Computed values

compound & space group & case & theory & remark & result & observed \\
\hline
monoclinic SnCdAu₁₀ & C2, No. 5 & - & rev-vdW-DF2 & doubtful: it includes the strain energy of another functional's geometry & formation energy -0.06 eV per atom & - \\
hexagonal WAsI & P6̄m2, No. 187 & - & LDA (VWN) & - & density of states within about 0.2 eV of the Fermi level 0.850 states/eV per atom & - \\
tetragonal Re₃Mo & I4/mmm, No. 139 & - & PBEsol & - & formation energy 0.13 eV per atom & - \\
RbLaAu4O8 & I-4 & - & WC & doubtful: it includes the strain energy of another functional's geometry & formation energy -1.02 eV per atom & - \\
Zr2Si3C5 & R3m & - & PET-MAD-S 1.6 (machine-learned potential) & - & elastic constant C44 24.61 GPa; Poisson's ratio (Hill average) 0.330 & - \\
tetragonal PbSi₂Ge₃ & I4̄m2, No. 119 & - & SevenNet-l3i5 (machine-learned potential) & - & shear modulus (Hill average) 24.13 GPa; Young's modulus (Hill average) 64.66 GPa; elastic constant C11 104.3 GPa; elastic constant C12 46.05 GPa; elastic constant C13 53.74 GPa; elastic constant C33 89.71 GPa & - \\
B3 BeTe & - & - & r²SCAN+D4 & - & bulk modulus 61 GPa & bulk modulus 66.8 GPa \\
monoclinic SnSi₂ & C2/m, No. 12 & - & r²SCAN & - & density of states within about 0.4 eV of the Fermi level 0.113 states/eV per atom & - \\
orthorhombic Sr₈K₂Si₃S₅ & Fmm2, No. 42 & - & r²SCAN & - & volume 30.2 Å³ per atom & - \\
clinoenstatite-type MgGeO₃ & - & at 3 gigapascals & TPSS & - & hole mass (harmonic mean over directions) 2.056 m_e & - \\
PbSi5 & P3m1 & +2.4% uniaxial strain along [0001] & PBEsol & - & lattice constant a 3.964 Å; lattice constant c 10.12 Å; density 4.191 g/cm³; mean distance to the nearest neighbour 2.412 Å; shortest distance from Si to its first shell of neighbours 2.356 Å; longest distance from Si to its first shell of neighbours 2.690 Å & - \\
tetragonal Ga₅In₅NiLa₂ & I4̄m2, No. 119 & (001) in-plane biaxial strain of +1.6% & optB86b-vdW & - & density of states within about 0.4 eV of the Fermi level 0.390 states/eV per atom & - \\